Computed values

## the reaction Ni(acac)2(g) + 12 N2O(g) → Ni(s) + 6 CO2(g) + 4 CO(g) + 7 H2(g) + 12 N2(g), acac: acetylacetonate
CCSD(T) with measured sublimation enthalpies results
ΔHr at 298 K: -31.98 eV

## SiH₃N(CH₃)₂ on Mo₃Si(110) with Si termination and an Br precoverage of 7.4 per nm², periodic surface cell of 1.35 square nanometres
rev-vdW-DF2 results
remark: this method missed its lab check on clean surfaces; it binds differently on the clean surface
change in adsorption energy relative to the clean surface (positive = weaker binding): 1.84 eV

## C₂H₂* → CHC* + H* reaction on SiCl-precovered (9.3 SiCl/nm²) RuSi(110) of CsCl type with Ru/Si termination, periodic surface cell of 0.97 square nanometres
harmonic transition-state theory on optB88-vdW//rev-vdW-DF2 results
remark: the same calculation in rev-vdW-DF2 missed its lab check on clean surfaces' barriers; the surface itself rearranges; the layer rearranges into a lower form than its reference; the layer has a lower arrangement that the search missed
log10 kf(200 °C) in s⁻¹: -3.6
log10 kf(300 °C) in s⁻¹: -0.5
log10 kf(400 °C) in s⁻¹: 1.6

## aqueous oxidation of the Si-Ge bond of Si(OH)2-Ge on an edge of a ten-atom cage cut from silicon and capped with H, as on a (100) face, with Si elsewhere (a cluster model of SiGe) by peracetic acid, reactants plus 3 explicit H2O, etchant conc. 1 M, multistep oxidative route
PBE0-D3(BJ)/SMD//B3LYP-D4 results
remark: this method missed its lab check; the change with temperature is unreliable; ωB97M-V's barriers for Ge and SiGe are far above those from measured etch rates
decadic logarithm of the Eyring–Polanyi rate per bond in s⁻¹ at 80 °C with etchant at 1 mol dm⁻³: 1.5

## hexagonal gallium mononitride, complex of a Ga interstitial and an As substitutional on N (Gaᵢ–As(N)), minimum-energy configuration at every charge state
DD-r2SCAN results
remark: not checked against measurements
E(3+/+) - E_VBM: 2.25 eV
shift per unit pressure of the (+3/+1) defect level measured from the valence band edge, ET − EV: 20 meV/GPa
pressure coefficient of the (+3/+1) transition level relative to the conduction band, as depth below the CBM: 18 meV/GPa

## tetragonal MoSi₂ (moly disilicide) (I4/mmm), freestanding (101) thin film (t = 1.19 nm), 12 atomic planes, both surfaces ending in Si 0.99 Å above the adjacent Mo plane as cut, ordered F overlayer adsorbed on the upper surface at a coverage of 7.4 atoms nm⁻²
r2SCAN results
relaxed interlayer distance between layers 1 and 2 from the top: 0.814 Å
relaxed interlayer distance between layers 2 and 3 from the top: 0.968 Å
relaxed interlayer distance between layers 3 and 4 from the top: 0.950 Å

## cubic Mg₃CdTe₄ (P-43m), N interstitial defect (Nᵢ), atomically ordered alloy
r2SCAN+rVV10 with HSE06 band edges results
remark: a lower state may be missing; a further charge may be stable
highest stable charge state: 1 e

## rearranged form of bare monoclinic HfO2(001), then modified (added HCl: 0.9 per nm²), recoil ejection of OH from the surface, 7.646 eV of recoil energy imparted along the outward normal to the entire OH moiety, attached via 2 O–Hf bonds with its O lying 0.94 Å beneath the topmost atom, 1.06 nm² simulation cell, 0 K, single run
r2SCAN molecular dynamics results
largest slab-atom displacement at the moment the ejected OH comes clear: 0.54 Å